First-principles data

PET-MAD-S 1.6+D3(BJ) (machine-learned potential) predicts that Cu2Ga2Se3Te in C2 has a mean atomic volume of 22.8 Å³ per atom.

SOGGA gives AgNS3 in #160 a mean atomic volume of 17.9 Å³ per atom.

OFR2 gives TiGaSb in #129 a mean atomic volume of 18.8 Å³ per atom.

MACE-MPA-0+D3(BJ) (machine-learned potential) predicts that Sc2AsPS8 in #1 has a mean atomic volume of 21.4 Å³ per atom.

DFT (r2SCAN) predicts that Sc2AlSiGe in Imm2 has a mean atomic volume of 18.0 Å³ per atom.

DFT (PBEsol) gives Ca3Fe2PbO9 in P-3m1 a mean atomic volume of 12.5 Å³ per atom.

SevenNet-0 (machine-learned potential) gives Ba2Mg2O2SeTe in #156 a mean atomic volume of 26.6 Å³ per atom.

MACE-MPA-0 (machine-learned potential) predicts that BaSrHfS4 in #11 has a mean atomic volume of 30.1 Å³ per atom.

r2SCAN+rVV10 gives Cs2KZrOBr5 in #107 a mean atomic volume of 34.2 Å³ per atom.

hybrid DFT (HSE06) predicts that TaAuCu in #187 has a mean atomic volume of 15.4 Å³ per atom.

DFT (r2SCAN) predicts that Ta5VC3 in #156 has a mean atomic volume of 13.3 Å³ per atom.

hybrid DFT (HSE06) gives Cd4Zn3S6Se in #160 (at 4 GPa) a mean atomic volume of 22.2 Å³ per atom.

DFT (PBEsol) gives BaLaNi2As2 in #164 a mean atomic volume of 21.5 Å³ per atom.

DFT (PBEsol) gives ordered Zn0.5Cd0.5O in #115 a mean atomic volume of 13.9 Å³ per atom.

DFT (r2SCAN) predicts that CaMgSb in I4/mmm has a mean atomic volume of 26.7 Å³ per atom.

rVV10 predicts that Hf2SnSSe5 in #8 ([010] axis strained uniaxially by +3%) has a mean atomic volume of 26.2 Å³ per atom.